r²SCAN predicts that the (010) surface of Ag2Cr2GeS6 [C2/m, monoclinic] (terminated by GeS2 over AgCr, from the bulk band edges) has an ionization energy of 6.61 eV. HSE06 gives the (111) surface of high-pressure delta-V2O5 (terminated by O over O and O, from the bulk band edges) an ionization energy of 8.62 eV. r2SCAN+rVV10 gives the (211) surface of cubic K2TeCl6 (terminated by KCl (out of K2TeCl2) over a half-occupied layer of Cl and K2TeCl2, from the bulk band edges) an ionization energy of 6.29 eV. r²SCAN predicts that the (010) surface of KNa2P3O9 [P-1, triclinic] (terminated by a half-occupied layer of O over K, a half-occupied layer of O and P, from the bulk band edges) has an ionization energy of 7.49 eV. r²SCAN predicts that the (110) surface of cubic La2O3 (terminated by La4O6 over LaO2, from the bulk band edges) has an ionization energy of 4.38 eV. r²SCAN predicts that the (001) surface of Gd5Y11O24 [P1] (ending in O over YO, O and Y2O, from the bulk band edges) has an ionization energy of 5.10 eV. r2SCAN+U gives the (01-1) surface of Cs2Ni(NO3)4 [P-1, triclinic] (terminated by O over O and 2 Cs, from the bulk band edges) an ionization energy of 6.01 eV. r2SCAN+rVV10 predicts that the (103) surface of stannite Ag2CdGeSe4 (terminated by Ag over Se, from the bulk band edges) has an ionization energy of 5.43 eV. HSE06 gives the (210) surface of Zn2Ti3O8 [P4332] (ending in O (out of TiO) over O, Zn, TiO3, Ti (out of TiO) and 3 O, from the bulk band edges) an ionization energy of 8.71 eV. r²SCAN predicts that the (011) surface of Ag(AsF6)F [Pnma, orthorhombic] (terminated by F over F, from the bulk band edges) has an ionization energy of 9.75 eV. r2SCAN+rVV10 gives the (010) surface of Rb2PtAs2 [Cmcm, orthorhombic] (terminated by Rb over 2 As, from the bulk band edges) (remark: The ionisation energy lies outside the usual range, so it may be wrong) an ionization energy of 1.44 eV. HSE06 predicts that the (10-12) surface of hexagonal BaTiO3 [P63/mmc] (ending in 2 O over BaO (out of Ba4O4), Ti and O, from the bulk band edges) has an ionization energy of 6.67 eV. HSE06 predicts that the (103) surface of Ag3InGa2Se6 [I-4, tetragonal] (terminated by 3 Ag over 2 Se, from the bulk band edges) has an ionization energy of 5.85 eV. HSE06 gives the (11-26) surface of Sc2S3 [R-3, rhombohedral] (terminated by 2 S over ScS, from the bulk band edges) an ionization energy of 6.21 eV. HSE06 predicts that the (211) surface of sodalite-type Mg4P6N12S (terminated by a half-occupied layer of N over 2 P, from the bulk band edges) has an ionization energy of 7.92 eV. r²SCAN predicts that the (100) surface of TlTaS3 [Pnma, orthorhombic] (terminated by Tl (out of TlS) over S, a half-occupied layer of S, Ta, TlS, S (out of TlS) and Ta, from the bulk band edges) has an ionization energy of 4.52 eV.